According to HSE06 hybrid DFT, monoclinic Lu2WO6 (lutetium tungsten oxide) [P2/c] has a formation energy from the elements of -3.1 eV/atom.